Zn4As2Se [Cmcm] | r²SCAN | average QTAIM atomic volume of Zn 15.9 Å3 | average QTAIM atomic volume of As 27.4 Å3 | average QTAIM atomic volume of Se 29.5 Å3
GdScSb (gadolinium scandium antimonide) [P4/nmm], 121Sb Mössbauer effect | r²SCAN+rVV10 | chemical isomer shift of antimony with respect to InSb 1.96 mm/s | antimony electric field gradient (EFG) asymmetry parameter 0.00
CoAl2Br8 (cobalt aluminum bromide) [C2/m] | r²SCAN+U+rVV10 | average volume per atom 30 Å^3/atom
zinc fluoroberyllate (ZnBeF4) [I-4] | r²SCAN | electron density-of-states effective mass 0.72 mₑ | effective density of states for electrons at T = 300 K 1.5e+19 per cm³ | hole mass 17 mₑ | m_dh* 26 mₑ | valence-band effective DOS at 300 K 3.3e+21 per cm³ | energy separation between the two highest valence bands 0.06 eV